Calculated properties

compound & system & method & remark & result \\
\hline
Ti3AlC(001)/amorphous HfO2/Ti3AlC(001) & model's 2 O atoms bonded to two Hf in the amorphous HfO2 in a stack & PBEsol on r2SCAN geometries & atoms' shifts narrowly missed their lab check; one small model of the interface; the stack's own moments are left out; the shift's zero is unsure by a few tenths of an eV & mean oxygen 1s core-level binding-energy shift (initial state) from the average over the amorphous HfO2 region 3 to 5.5 Å from the metal -0.45 eV; lowest oxygen 1s core-level binding-energy shift (initial state) from the average over the amorphous HfO2 region 3 to 5.5 Å from the metal -0.77 eV; highest initial-state O 1s chemical shift referenced to the mean peak position in amorphous HfO2 between 3 and 5.5 Å from the metal -0.14 eV \\
surface reaction CH2C(C)C(CH)CH2* + O* ⟶ CH2C(C)C(C)CH2* + OH* on the Ru(10-15) slab & - & harmonic transition-state theory on rev-vdW-DF2 & this method missed its lab check on barriers & log10(kf/s⁻¹) at 200 °C, per site at unit coverages -1.1; log10(kf/s⁻¹) at 300 °C, per site at unit coverages 1.5; log10(kf/s⁻¹) at 400 °C, per site at unit coverages 3.2; log₁₀(k_−1/s⁻¹), reverse step, per site with θ = 1 for each reacting adsorbate, T = 300 °C 0.3 \\
interstitial H in a stack of amorphous ZrO2 between TiN(001) electrodes & 8.4 Å from the electrode's outer plane at interface 1, in the amorphous ZrO2, 8.6×10¹³ per cm² & HSE06 & one site in one model & electron transfer to the electrode from the defect (QTAIM/Bader), number of electrons 0.01; minimum bond length at the H atom (H–Zr bond) 1.98 angstrom; charge state of the H atom by Bader charge partitioning -0.56 e \\
a-Si3N4 with an areal density of 4.3 per nm² for NH2 and 4.3 per nm² for NH & reaction BuCCH → C6H10* (in which the surface's Si-N bond parts; BuCCH = 1-hexyne), 1.16 nm² supercell, gas pressure 10 Pa & transition-state theory on HSE06-D3(BJ)//r2SCAN+rVV10 & r2SCAN+rVV10 missed its lab check on sticking probabilities; its edge-sharing tetrahedra may be unusually reactive; one patch of a glass that a learned potential made; the slab has a lower form; with estimated vibrations & log10 of the net rate per site in s⁻¹ at 150 °C, ignoring competing reactions -18.1; log10 of the net rate per site in s⁻¹ at 250 °C, ignoring competing reactions -14.8; log10 of the net rate per site in s⁻¹ at 350 °C, ignoring competing reactions -12.6; log10 of the net rate per site in s⁻¹ at 450 °C, ignoring competing reactions -10.9 \\
surface reaction NH3* → NH2* + H* over Ir(111) in the presence of 1.9 adsorbed acac groups per nm² & 1.61 nm² cell, acac: acetylacetonate & optB88-vdW//rev-vdW-DF2 & the same calculation in rev-vdW-DF2 missed its lab check on clean surfaces' barriers; any barrier to entering the layer is left out & apparent activation energy relative to the gas-phase reactant -0.04 eV \\
wurtzite-structure AlN with 33.3% of its cation sites occupied by Y & (0001) film, -2% epitaxial strain, one Al32Y16N48 SQS supercell & r²SCAN & not checked against measurements & cell length a 3.283 angstrom; lattice parameter c 5.291 angstrom \\
4H-carborundum & Va_Si-O_C associate, 4H polytype, charge -1, spin 1/2, on the hexagonal site of C and the quasi-cubic site of Si, about C1 symmetry, nucleus: O with 3 Si at 1.83 Å, part of the defect, 3.52 Å from the atom with the most spin & DD-PBE0 on HSE06 geometries & - & ¹⁷O isotropic hyperfine coupling constant -0.27 MHz; oxygen-17 anisotropic hyperfine constant b, defined by A∥ = a + 2b -0.50 MHz; electric quadrupole interaction constant eQV_zz/h of O-17 6.93 MHz; ∫(ρ↑ − ρ↓) dV over the atom's Voronoi cell 0.003 electrons \\
amorphous In-Ga-Zn oxide (In:Ga:Zn = 1:3:2) & O atom (bonded to 2 Ga and 1 Zn; 2.62 Å from the defect) at an O vacancy (charge 0; the missing O was bonded to 1 In, 1 Ga and 2 Zn; nearest metals Ga at 1.4 Å, Zn at 1.4 Å, In at 2.5 Å, Zn at 2.7 Å and Zn at 3.4 Å) & r²SCAN & such values missed their lab check; a learned potential made the glass & nuclear quadrupole coupling constant C_Q of ¹⁷O 4.32 MHz; electric-field-gradient (EFG) asymmetry η 0.76 \\
a free-standing (101) film of 5 cation layers cut from tetragonal (P42/nmc) ZrO2 & indexed on a 3.6 × 3.6 × 5.2 Å cell, with 1 H2O taken up on each face per 45 Å² cell & r2SCAN+rVV10 & not checked against measurements; sensitive to the arrangement of H; the k-mesh can miss a band edge & two-surface average ionization energy (IE) 6.91 eV; E_vac − E_CBM averaged over both faces 2.48 eV; computed bandgap (counting any surface states) 4.43 eV \\
gas-phase ion-pair formation e⁻ + Mo(NtBu)H → Mo(NtBu)⁺ + H⁻ + e⁻ & - & PBE0-D3(BJ)//ωB97X-D3(BJ) & not checked against measurements & reaction threshold energy from thermochemistry at 0 K 8.25 eV \\
CH2OH adsorbed on F-precovered Mo(110) with 10.7 F atoms per nm² & slab cell with a surface area of 1.12 nm² & rev-vdW-DF2 & the layer rearranges into a higher form than its reference, and a lower one may exist; the layer has a lower arrangement that the search missed & minimum bond length from adsorbed-species carbon to surface molybdenum 2.39 angstrom; minimum bond length from adsorbed-species oxygen to surface molybdenum 2.17 angstrom; d_C–H of the adsorbed species 1.10 angstrom; d_C–O of the adsorbed species 1.46 angstrom; d_O–H of the adsorbed species 0.99 angstrom \\
the gas-phase dissociation Ti(O)H2 → TiH2 + O & - & PBE0-D3(BJ)//ωB97X-D3(BJ) & not checked against measurements & BDE(0 K) 6.71 eV \\
(111) surface of silicon with every outermost atom terminated by a single hydrogen atom & etch step (*Si)GeH(OH)2 + HCl(g) → *SiH + GeHCl(OH)2(g) (HCl breaking the last Ge-Si back bond), A_cell = 1.15 nm² & transition-state theory on r2SCAN+rVV10 & this method missed its lab check on barriers & log10 of the reaction rate per free site in s⁻¹ from the gas phase at 1 Torr and 25 °C -16.8; log10 of the reaction rate per free site in s⁻¹ from the gas phase at 1 Torr and 250 °C -8.7; log10 of the reaction rate per free site in s⁻¹ from the gas phase at 1 Torr and 600 °C -4.2; log10 of the forward rate constant (s⁻¹) at 25 °C, starting from the adsorbed reactant -13.1; log10 of the forward rate constant (s⁻¹) at 250 °C, starting from the adsorbed reactant -2.2; log10 of the forward rate constant (s⁻¹) at 600 °C, starting from the adsorbed reactant 3.5 \\
amorphous Ga2O3 & O atom (neighbours Ga at 1.85 Å (which has 4 O), Ga at 1.88 Å (5 O), Ga at 1.93 Å (3 O); 3.13 Å from the defect) at an O vacancy holding one H (charge 0; as H on metal; the missing O was bonded to 3 Ga; nearest metals Ga at 1.8 Å, Ga at 2.2 Å, Ga at 2.2 Å, Ga at 3.0 Å and Ga at 3.2 Å) & LAK on r2SCAN geometries & not checked against measurements; a learned potential made the glass; this form is never the stable one in HSE06 & ¹⁷O Fermi contact term -97.0 MHz; smallest-magnitude principal component of the oxygen-17 hyperfine interaction -84.0 MHz; ¹⁷O hyperfine tensor eigenvalue of second-largest magnitude -84.0 MHz; ¹⁷O hyperfine principal value (largest in magnitude) -123 MHz \\
a-Al2O3 functionalized with OH at 7.2 groups/nm² & intact adsorbed AlMe2(OiPr), adsorbate coverage of 0.90 per nm² & r2SCAN on r2SCAN+rVV10 geometries & one small patch, and a learned potential made the glass; the surface is metastable, as it has a lower form; a bond of the surface opens & change in vacuum level on adsorption (after minus before) -0.13 eV \\
gas-phase reaction SiCl(CH3)3 → SiCl(CH3)2 + CH3 & - & RPBE//PBE0-D3(BJ) & not checked against measurements & ΔHr(T = 298 K) 338.5 kJ/mol \\
an O vacancy with added 2 F near the interface of amorphous SiO2 on amorphous InGaZnO4 & 0.8 Å into the amorphous InGaZnO4 from interface 1 & HSE06 & one site in one model; not checked against measurements & passivation energy gain relative to 2 free F atoms (positive = bound), for charge 0 both with and without the added atoms 10.35 eV \\
borophosphosilicate glass with three B and two P to 14 Si (modelled as Si28B6P4O75) & one triplet O2 molecule, at one cell's lowest site, centred 3.01 Å from the nearest atom of the undisturbed glass, closest contact O to O 3.05 Å, at rest & r2SCAN+rVV10 & the glass is a bond-switching model; the search can miss sites where the gas takes an electron or reacts & harmonic vibrational frequency of the guest's highest mode with the glass atoms frozen 1620 cm⁻¹; 2nd highest harmonic vibrational wavenumber of the guest in the rigid glass 120 cm⁻¹; ω_harm of the guest (3rd highest mode, fixed host) 100 cm⁻¹; 4th highest harmonic frequency of the guest (host atoms fixed) 70 cm⁻¹; 5th highest harmonic frequency of the guest (host atoms fixed) 60 cm⁻¹; 6th highest harmonic frequency of the guest (host atoms fixed) 40 cm⁻¹ \\
clean copper (111) surface & reaction MoCl5 → MoCl4* + Cl* at a full inhibitor layer of ethanol (bound by EtOH → C2H5O* + ½ H2; 4.7 per nm²), in-plane cell area 1.48 nm² & r2SCAN+rVV10 & not checked against measurements; an unconfirmed saddle; the inhibitors move aside, over an unknown barrier & ETS − E(separated reactants) -2.84 eV; surface reaction barrier starting from the adsorbed state 0.46 eV; ETS(inhibited) − ETS(uninhibited), each at its best site 0.73 eV \\
polar orthorhombic (Pca21) Hf0.5Zr0.5O2 with Al on 3.12% of the cation sites, Ga on 3.12% of the cation sites and compensating vacancies on 1.56% of the O sites & stress-free, one quasi-random Hf15Zr15AlGaO63 cell, uniform polarization reversal with the polar and spacer layers swapping roles & PBEsol & not checked against measurements & ΔEsw (switching barrier) 43.9 meV per formula unit; E_reversed − E_initial (dopants fixed in place) 23.6 meV per formula unit; Ps = ΔP/2 along the c axis 45.8 μC cm⁻² \\
gaseous Sc(hfac)3 & hfac: hexafluoroacetylacetonato & PBE0-D3(BJ) & - & interatomic distance between the central scandium atom and the oxygen atom of the ligand 2.088 angstrom; IAO charge on the central Sc 1.50 e; QTAIM charge on the central Sc 2.23 e \\
antipolar Pbca-Hf0.5Zr0.5O2 with 6.25% of the host cations replaced by gallium and 1.56% of the oxygen sites left vacant to compensate & in-plane cell vectors of the polar phase's (001) plane scaled by -3% biaxial strain, own orientation of lowest energy, one special quasi-random Hf15Zr15Ga2O63 cell & r2SCAN+rVV10 & - & CN_eff(O) 3.4; mean bond distance of O to its bonded neighbours 2.119 angstrom \\
S substituting for Ni at the coincidence interface of NiAl(110) with Si-terminated 3C-SiC(111) & 1.16 nm² of interface per solute atom, surface cell ratio 10:14, relative rotation 10.9°, residual SiC strain 1.4% / -0.6% & PBEsol & the same calculation in r2SCAN missed its lab check; an idealized interface, with no sites tried inside the SiC & change in ideal work of separation per segregant atom, Rice-Wang thermodynamic model, segregant on the NiAl fracture surface (negative if embrittling) -1.00 eV \\
aqueous reaction H3PO4 + Y(OH)2(OY(OH)2(H2O))(H2O) → Y(OH)2(OP(O)(OH)2)(H2O) + Y(OH)3(H2O) & un-ionized molecules at 1 M in pure water, without explicit solvation & DLPNO-CCSD(T)/CBS//B3LYP-D4 plus ωB97M-V/SMD solvation & checked against only a few measurements & Gibbs free energy of reaction at 25 °C -36.5 kJ/mol \\